First-principles data

- Ga4Al4N7P (Cm): r²SCAN calculated widest band gap in the vicinity of the Fermi level 0.294 eV, calculated energy gap between occupied and unoccupied states 0.294 eV
- TiSnPtS6 (Cm), isolated sheet, 2-layer stack: LDA hole conductivity effective mass (directional harmonic mean) 0.320 mₑ
- (100)-oriented Mg2AgAlSe4 surface (I-42m), 14.9 Å thick layer: HSE average nearest-neighbour interatomic distance 2.439 Å, z_max − z_min of the slab's atomic positions 15.22 Å, minimum nearest-neighbour distance 2.309 Å
- In4GaP5 (I-4), (100) surface, 13.7 Å film: HSE03 calculated direct band gap 1.570 eV [measured: bulk Ga0.2In0.8P (alloy, F-43m): band gap = 1.54 eV (single crystal, 300 K, direct, absorption)]
- Ca4Ga2Al (R-3m): TM density of states within about 0.2 eV of the Fermi energy 0.547 states/eV per atom
- V3Rh2 (I4/mmm): GGA-PBEsol density of states within about 0.2 eV of the Fermi energy 1.126 states/eV per atom, GH 73.39 GPa, Hill-averaged Young's modulus 198.3 GPa, elastic stiffness coefficient c11 301.8 GPa, elastic stiffness coefficient c12 187.0 GPa, elastic stiffness coefficient c13 177.7 GPa
- In12SnBi3 (P4/mmm), neutral Sn-on-Bi antisite (site 1 of 2), 32-atom cell, from the pure elements: rMS-RPBEl (remark: doubtful: it includes the strain energy of another functional's geometry) ΔEf -0.08 eV
- NbIr2Cu (I4/mmm): HSE E_form -0.48 eV/atom
- alpha-Cu3V2O8, Re_V, 1/4 substitution: LDA+U cell spin magnetic moment 4 Bohr magnetons, largest local magnetic moment (spin contribution) 0.609 Bohr magnetons
- FrK2Au3Bi2 (R-3m): GAM E_form -0.31 eV/atom
- PdAu5InSb (Amm2): HSE E_form -0.15 eV/atom
- Sn5Ge2Si5 (Pm), Pb_Sn (next to 1 Ge and 3 Sn), 1/10 substitution: GGA-PBEsol density of states within about 0.4 eV of the Fermi energy 0.155 states/eV per atom
- Y2RhPd (Fm-3m), (110) surface, 9.7 Å film: r²SCAN density of states within about 0.2 eV of the Fermi energy 0.549 states/eV per atom
- YAgAl (P-6m2), (11-20) surface, 6.9 Å film: GGA-PBEsol (remark: doubtful: the cells may differ in a second way, such as a distortion that only some of them made, so their differences needn't come from the stated change) specific surface energy 1.39 J m⁻²
- MgLaCuP2 (P3m1), In substituting for Mg, 1 in 6: r²SCAN length of lattice vector a 4.122 Å, lattice constant c 7.072 Å, average nearest-neighbor distance at the 4-coordinate dopant site 2.571 Å, relative variation of the volume per atom 1.189 %
- AgCuHgGeTe4 (I-4): PBEsol0+SOC (remark: doubtful) calculated widest band gap in the vicinity of the Fermi level 0.836 eV, calculated energy gap between occupied and unoccupied states 0.836 eV